Computed values

We ran r²SCAN with semicore states on a Ga atom (bonded to 4 O at 1.79 to 1.88 Å) in amorphous InGaZnO_x (In/Ga/Zn molar ratio 2/2/1) (defect-free, quenched sample 1) (remark: such values missed their lab check; a learned potential made the glass) and found that its NQCC C_Q for Ga-71 is -25.8 MHz.

When a Ga atom (bonded to 5 O; 3.41 Å from the defect) at an O vacancy holding two H (charge 0; as two H on metals; the missing O was bonded to 1 In, 1 Ga and 1 Zn; nearest metals Zn at 2.1 Å, In at 2.1 Å, Zn at 2.7 Å, Ga at 3.0 Å and Ga at 3.1 Å) in a-InGaZnO4 (cooling rate 3 K/ps) is calculated with HSE06 on r²SCAN geometries (remark: such values missed their lab check; a learned potential made the glass), the NQCC C_Q for Ga-71 is 14.8 MHz.

We ran LAK on r²SCAN geometries on a Ga atom (bonded to 4 O at 1.81 to 1.90 Å) (the higher in coupling of 2 such) in Ga2O3 with an amorphous structure (defect-free, quenched sample 1) (remark: such values missed their lab check; a learned potential made the glass) and found that its NQCC C_Q for Ga-71 is 22.4 MHz.

When a Ga atom (bonded to 4 O; to 5 O without the defect; 2.32 Å from the defect) at an O vacancy holding two H (charge +2; as one H on metal and a hydroxyl; the missing O was bonded to 2 Ga and 2 Zn; nearest metals Ga at 1.8 Å, Zn at 2.2 Å, Ga at 2.3 Å, Zn at 2.5 Å and Ga at 3.2 Å) in amorphous Ga-Zn-O with Ga:Zn = 5:1 is calculated with r2SCAN (remark: such values missed their lab check; a learned potential made the glass), the NQCC C_Q for Ga-71 is 26.6 MHz and the asymmetry parameter of the nuclear quadrupole interaction is 0.45.